Formula, Symmetry, Method, Heat of formation [eV atom⁻¹]
monoclinic PbSnSSe, P2_1/m, HSE06, -0.48